DFT results

crystal  symmetry  system  functional  remark  result
ScVSn<sub>2</sub>(100) surface  Pmn2<sub>1</sub>, orthorhombic  6.4 Å thin film  DFT-LDA  -  work function 3.7 eV
Pt2SSe3  Pm  sheet, 2 layers  r2SCAN+D3(BJ)  -  mean distance to the nearest neighbour 2.453 Å; height between the outermost atoms 8.081 Å; mean spacing of the layers 5.371 Å
ScBiSb<sub>2</sub>Te<sub>6</sub>  -  neutral vacancy on the tellurium sublattice (site 2 of 6) in a sheet, simulation box of 20 atoms  DFT-LDA  doubtful  ionization energy 5.2 eV
Au<sub>2</sub>Cu(0001) surface  P-3m1, trigonal  6.6 Å thin film  GGA-PBEsol  -  density of states within about 0.2 eV of the Fermi level 0.314 states/eV per atom
Al3GaAs3Sb  Pm  -  GGA-PBEsol  -  longitudinal speed of sound in a polycrystal 5.215 km/s; transverse speed of sound in a polycrystal 2.951 km/s; elastic Debye temperature 337.2 K
CuO  -  (101) slab, approximately 8 Å thick, with S on the outermost O sites  AM05  doubtful: the cells may be in different spin or electronic states, so their differences needn't come from the stated change  density of states within about 0.2 eV of the Fermi level 0.501 states/eV per atom; spin polarisation near the Fermi level 4.46 %; largest spin moment on one atom 0.198 μB
Co<sub>2</sub>NiSi<sub>6</sub>  P-3m1, trigonal  substitutional iron on the cobalt site, 25% Fe-doped  RPBE  -  density of states within about 0.4 eV of the Fermi level 0.321 states/eV per atom
Ti<sub>5</sub>NiPd<sub>2</sub>Si<sub>8</sub>  Pm, monoclinic  -  GGA-PBEsol  -  mean distance from Pd to its 6 nearest neighbours 2.504 Å; mean distance from Ni to its 6 nearest neighbours 2.407 Å